Simulation summary

Q: What does DFT (PBEsol) give for ordered Na0.5Li0.5O (P63/mmc) (remark: doubtful: the cell is unstable against strain in DFT)?
A: The elastic stiffness constant C11 is 25.39 GPa, the elastic stiffness constant C12 is 163.2 GPa, the elastic stiffness constant C13 is 12.72 GPa, the elastic stiffness constant C33 is 95.69 GPa and the elastic stiffness constant C44 is 14.52 GPa.